formula  case  theory  remark  thermodynamic transition level ε(+3/+2) relative to the valence band maximum of amorphous InGa3Zn2O8 [eV]  thermodynamic transition level ε(+1/0) relative to the valence band maximum of amorphous InGa3Zn2O8 [eV]
C_O defect near the interface between amorphous HfO2 and the amorphous InGa3Zn2O8 beneath it  1.9 Å into the amorphous InGa3Zn2O8 from interface 1  DFT (r2SCAN)  one site in one model; a metastable level in HSE06; the glass itself may hold the carrier; includes a wider rearrangement of the stack; the same calculation in HSE06 missed its lab check  1.59  1.62